Computed values

Q: What does r2SCAN meta-GGA give for the Pd6Te (11-20) surface (R-3m)?
A: The specific surface energy is 1.17 J/m².

Q: What does r2SCAN meta-GGA give for the (101) surface of Mg5Au4Ge (C2/m)?
A: The specific surface energy is 0.83 J/m².

Q: What does r2SCAN+U give for the PbMg24Zn4Ni3O32 (103) surface (I4/mmm) (remark: perhaps lowered by a distortion)?
A: The specific surface energy is 1.29 J/m².

Task: estimate the r2SCAN meta-GGA result for the In7Te10 (21-31) surface (R32) (remark: perhaps lowered by a distortion).
Answer: specific surface energy 0.32 J/m²